formula; symmetry; functional; calculated band gap [eV]; expt.
tetragonal CuCl; I4_1/amd, No. 141; DFT-HSE06; 2.97; CuCl (γ, cubic): band gap = 3.4 eV (direct, at low temperature)
rhombohedral Li2SrCa2O4; R-3m, No. 166; an optimally tuned hybrid with spin-orbit coupling; 6.36; -
monoclinic FeO; C2/m, No. 12; r2SCANh; 0.00; -
Sr2ScGaO5; Ima2; DFT-HSE06; 4.51; -
monoclinic Fe2O2F; C2/c, No. 15; r2SCAN+rVV10; 0.73; -
LuYBr6; R-3; DFT-HSE06; 4.78; -
cubic LiSi; P-43m, No. 215; DFT-HSE06; 0.00; -
monoclinic HgPdS2; C2/m, No. 12; r2SCAN+rVV10; 0.89; -
hexagonal V6BAs2; P-62m, No. 189; DFT-PBEsol; 0.00; -
Cu2MgSiS4; Pmn21; DFT-HSE06; 3.11; band gap = 3.2 eV (orthorhombic)
Be2Si; Fm-3m; DFT-r2SCAN; 0.00; -
SrLa2Se4; P2/m; HSEsol; 2.10; -